Computed values

Calculations on F at a vacancy trap on the Si sublattice of Ni₃Si (space group Pm3̄m, cubic) (F adjacent to 12 Ni) with r2SCAN (remark: not checked against measurements; it has a very soft mode at the vacancy, so its vibrations are rough) yield an E_b of interstitial F to the vacancy (with ZPE, E_b > 0 for attraction) of 3.00 eV. Calculations on F at a vacancy trap on the Pd sublattice of Pd₂Si (space group P6̄2m, hexagonal) (most stable of the nonequivalent Pd vacancy sites, F neighboring 1 Si) with PBEsol on rescaled r2SCAN geometries (remark: not checked against measurements) yield a binding energy of interstitial fluorine to the vacancy excluding ZPE (positive for attraction) of 1.02 eV and an energy released when the vacancy captures an interstitial F atom (positive if exothermic, with r²SCAN zero-point correction) of 1.02 eV.